formula  system  method  remark  O 1s core-level shift (CLS) from the mean O binding energy in the pristine film [eV]
amorphous form of InGaZnO$_{4}$  O atom (neighbours Ga at 1.84 Å (which has 4 O), Zn at 1.99 Å (4 O), In at 2.16 Å (5 O); 2.35 Å from the defect) at an O vacancy holding one H (charge +1; as H on metal; the missing O was bonded to 1 In, 1 Ga and 2 Zn; nearest metals Zn at 2.1 Å, Ga at 2.1 Å, In at 2.1 Å, Zn at 2.3 Å and Zn at 3.3 Å)  r2SCAN ΔSCF  not checked against measurements; a learned potential made the glass; without the cell's charged background, about 0.2 eV higher per unit of positive charge  0.09